hydroxylated α-cristobalite SiO<sub>2</sub>(101) (single silanols, 4.9 OH/nm²), Hf atom (in C3H7Cl2HfO; bonded to O and 2 Cl, and to 2 O of the surface) of the adsorbed product of the step O-HfCl3* + iPrOH → O-HfCl2(OiPr)* + HCl (earlier: HfCl4 binds at O-H and loses Cl as HCl), coverage 0.61 per nm² | PBEsol ΔSCF on r²SCAN+rVV10 geometries (remark: its lab check passed, but had no case like this; its calibration, in a metal, may not carry over; the product may have lower forms; less sure for a transition metal in a compound) | BE(Hf 4f7/2) relative to E<sub>vac</sub> of the surface prior to adsorption (single-line experimental calibration) 22.31 eV
hydroxylated (-111) surface of monoclinic HfO<sub>2</sub> with 2.3 terminal and 2.3 bridging OH groups per nm², Hf atom (bonded to 4 N and C, and to 2 O of the surface) of intact adsorbed Hf(NEtMe)4, coverage 0.76 per nm² | HSE06 ΔSCF on r²SCAN+rVV10 geometries (remark: its lab check passed, but had no case like this; its calibration, in a metal, may not carry over; less sure for a transition metal in a compound) | BE(Hf 4f7/2) relative to E<sub>vac</sub> of the surface prior to adsorption (single-line experimental calibration) 20.93 eV
Ru(0001)-(2×2) with 0.25 ML of O in hcp sites, Hf atom (bonded to 4 Cl, and to O of the surface) of intact adsorbed HfCl4, coverage 0.99 per nm² | r²SCAN ΔSCF on r²SCAN+rVV10 geometries (remark: its lab check passed, but had no case like this; its calibration, in a metal, may not carry over; less sure for a transition metal in a compound) | Hf 4f7/2 binding energy (referenced to the Fermi level, calibrated to one measured line) 16.25 eV
hydroxyl-terminated hexagonal La<sub>2</sub>O<sub>3</sub>(0001) with a surface OH density of 10.0 nm⁻², Hf atom (in Cl3Hf; bonded to 3 Cl, and to 3 O of the surface) of the adsorbed product of the step O-H* + HfCl4 → O-HfCl3* + HCl, coverage 0.83 per nm² | r²SCAN ΔSCF on r²SCAN+rVV10 geometries (remark: its lab check passed, but had no case like this; one of several forms of this termination; the surface is metastable, as it has a lower form; its calibration, in a metal, may not carry over; the product may have lower forms; a little less sure, as it converged slowly; less sure for a transition metal in a compound) | BE(Hf 4f7/2) relative to E<sub>vac</sub> of the surface prior to adsorption (single-line experimental calibration) 20.24 eV